First-principles data

Q: What does PBEsol give for MgScAgNi in F-43m?
A: The softest optical mode frequency at q = 0 (negative if unstable) is 95.17 cm⁻¹, the EPC constant λ is 0.345 and the average distance an electron travels between collisions at 300 K is 6.957 nm.